MS0 predicts that an Y-for-Gd substitution in cubic Mg3Gd (Fm-3m) (site fraction 1/8) (remark: not the ground state; doubtful: it includes the strain energy of another functional's geometry) has a substitution energy E_sub of -0.3 eV.
optB88-vdW predicts that an O-for-N substitution (site 2 of 3) in rhombohedral Sc4In3N7 (R3) (site fraction 1/14) (remark: doubtful: it includes the strain energy of another functional's geometry) has a substitution energy E_sub of -2.2 eV.
DFT-PBEsol predicts that a Hf-for-Lu substitution in trigonal LuAuAl (P31m) (site fraction 1/9) has a substitution energy E_sub of 0.7 eV.
DFT-HSE06 gives a Ga-for-Al substitution in rhombohedral SrNiAl2 (R-3m) (site fraction 1/16) a substitution energy E_sub of -0.2 eV.
WC gives a Ga-for-Zn substitution in rhombohedral Cu4Zn3 (R-3) (site fraction 1/12) (remark: doubtful: it includes the strain energy of another functional's geometry) a substitution energy E_sub of -0.1 eV.
DFT-r2SCAN predicts that a Pb-for-Al substitution (next to 4 Pt) in tetragonal Pt2CuAl3 (P-4m2) (site fraction 1/12) has a substitution energy E_sub of 2.0 eV.
MACE-MPA-0 (machine-learned potential) predicts that a Pb-for-Ge substitution in tetragonal Ti2TaGe (P4/mmm) (site fraction 1/8) has a substitution energy E_sub of 1.7 eV.
DFT-r2SCAN gives Pt substituting for Co (site 3 of 4) in Ta2Nb2RuCo7 (C2/m) (1 in 21) a substitution energy E_sub of -0.7 eV.
optB88-vdW gives As substituting for Sn in RuSn2 (I4/mcm) (1 in 16) (remark: doubtful: it includes the strain energy of another functional's geometry) a substitution energy E_sub of -0.1 eV.
DFT-r2SCAN predicts that a Ta-for-Sc substitution (next to 7 Ga) in orthorhombic Sc4PdGa3 (Pmm2) (site fraction 1/16) has a substitution energy E_sub of 1.4 eV.
DFT-r2SCAN gives O substituting for N (next to 1 Ge and 3 Si) in SnGe2Si3N8 (R-3m) (1 in 16) a substitution energy E_sub of -1.6 eV.
DFT-PBEsol predicts that C substituting for N (site 5 of 5) in In4Al2N5P (P3m1) (1 in 15) has a substitution energy E_sub of 2.6 eV.